DFT results

SiC (F-43m), In on Si's site at the C core of the Lomer edge dislocation, Burgers vector 1/2⟨110⟩, line along ⟨110⟩, glide plane (001), core structure: 5/7 ring, one defect per 12.3 Å of line by HSE06 on r2SCAN geometries (remark: the same calculation in r2SCAN missed its lab check in Si; the crystal between the cell's cores is strongly sheared) -> binding energy to the dislocation in charge state -1 (positive = attractive) 2.59 eV
InP (F-43m), Mn on In's site at the P core of the Lomer edge dislocation, Burgers vector 1/2⟨110⟩, line along ⟨110⟩, glide plane (001), core structure: 5/7 ring, one defect per 16.7 Å of line by HSE06 on r2SCAN geometries (remark: the same calculation in r2SCAN missed its lab check in Si; includes the potential of a charged line, which depends on the cell; the crystal between the cell's cores is strongly sheared) -> defect–dislocation interaction energy, attraction counted as positive, Fermi energy 0.44 eV above the valence band edge 0.52 eV, defect–dislocation interaction energy, attraction counted as positive, Fermi energy 0.91 eV above the valence band edge 0.52 eV